DFT results

Task: estimate the PBE+D3(BJ) result for the PbAl2CaSi(11-20) surface (space group P3m1, no. 156) (4.3 Å film).
Answer: electron affinity 3.51 eV

Task: estimate the PBEsol result for the ordered In0.4Ga0.6P0.2As0.8(100) surface (space group I-4m2, no. 119) (6.1 Å film).
Answer: average nearest-neighbour interatomic distance 2.488 angstrom, vertical distance between the film's topmost and bottommost nuclei 4.710 angstrom and minimum interatomic distance 2.452 angstrom

Q: What does MACE-MPA-0 (machine-learned potential) give for a neutral missing tin atom in Sn2Rb2O3 (space group R-3m, no. 166) (28-atom cell, from the pure elements)?
A: The defect formation energy is 2.30 eV.

Q: What does PBE give for a substitutional magnesium impurity at the gallium site (site 1 of 2) in Ga2InN3 (space group P63mc, no. 186) (1 in 12)?
A: The energy of substitution is 0.63 eV.

Task: estimate the PW91 result for the ordered W0.5Mo0.5N(11-20) surface (space group P3m1, no. 156) (8.7 Å film).
Answer: computed bandgap 0.00 eV

Task: estimate the PBE result for a neutral missing boron atom (site 1 of 2) in HfMgB4 (space group Pmmm, no. 47) (24-atom cell).
Answer: near-Fermi-level density of states (DOS, window half-width ≈ 0.4 eV) 0.227 states/eV per atom

Task: estimate the PBEsol result for ordered Hf0.125Zr0.125Ti0.75Si (space group Cmmm, no. 65).
Answer: atomic volume 14.9 Å3/atom

Q: What does PBEsol give for the Bi2AgCoY2(11-20) surface (space group R3m, no. 160) (9.3 Å film)?
A: The electron affinity is 3.58 eV.

Task: estimate the PBEsol result for AlCu2Ni (space group R-3m, no. 166).
Answer: near-Fermi-level density of states (DOS, window half-width ≈ 0.2 eV) 0.604 states/eV per atom and average vF 4.374 10⁵ m/s

Q: What does PBE give for CdCoTe2 (space group R3m) (remark: not the ground state; doubtful: it includes the strain energy of another functional's geometry)?
A: The formation energy per atom is -0.02 eV per atom.

Task: estimate the LDA result for the GeC(11-20) surface (space group R-3m, no. 166) (13.0 Å film).
Answer: vacuum work function 4.70 eV

Q: What does GFN1-xTB (tight binding) give for a substitutional indium impurity at the silicon site (site 2 of 2) in SiC (space group Cmc21, no. 36) (under +2% of biaxial strain in the (11-20) plane, 6.25% In)?
A: The computed largest Eg near the Fermi energy is 2.042 eV and the computed HOMO-LUMO gap is 0.000 eV.
In experiments on undoped SiC (6H), the band gap is 3.0 eV (indirect, approximate).